Calculated properties

| Formula | Symmetry | System | Functional | Remark | Result |
|---|---|---|---|---|---|
| otherwise H-saturated Si(110) surface | - | band of the bend of SiH bonded to three Si (the higher in wavenumber of 2 such; one mode per cell) at the reacting site after the step Si2H5* → SiH* + SiH4(g) (at two bonded surface atoms (Si-Si2H5 and Si-H)), simulation cell of 1.3 nm² | rev-vdW-DF2 | the product may have lower forms | harmonic vibrational wavenumber ν̃ 628 cm⁻¹ |
| α-cristobalite SiO2(101) with 4.9 single silanols per nm² | - | band of the torsion of OH bonded to Hf (one mode per cell) at the reacting site after the step Hf-O-H* + SiH3(NiPr2) → Hf-O-SiH3* + HNiPr2 (earlier: HfCl4 binds at O-H and loses Cl as HCl, then H2O replaces the grafted group's Cl with OH, releasing HCl (three times)), 1.6 nm² cell | rev-vdW-DF2 | such values missed their lab check in r2SCAN+rVV10; the product may have lower forms; less sure, as it couples to atoms that were held | harmonic vibrational wavenumber ν̃ 410 cm⁻¹ |
| beta-Si3N4 | P63/m | C on Si's site, charge +1, Cs symmetry, local vibrational mode: the highest of 2, mainly a stretch of N-C | PBEsol at r2SCAN's lattice | - | ω_harm 1264 cm⁻¹ |